crystal & symmetry & system & functional & average binding energy of interstitial H [eV] & volume expansion upon H insertion [%] & calculated band gap after filling with hydrogen [eV] \\
\hline
TlIn₂O₃(OH)₃ & Pmn2₁ & element: H & HSE06+D3 & 0.63 & 22.5 & 3.85 \\